DFT results

We ran DFT (r2SCAN) on rhombohedral Mg₇Si₃Te (space group R3m) and found that its magnetic moment per atom is 0.00 μB per atom.